Fe2VO4 (Fd-3m): theory against experiment

Net moment. Calculations give 1 μB/atom with r2SCAN. Experiment gives 0.109 μB (saturation moment per atom, spinel, 4 K).